DFT results

compound, symmetry, method, cell volume per atom [Å^3/atom]
TiNi14Ga, P4/mmm, r2SCAN, 10.9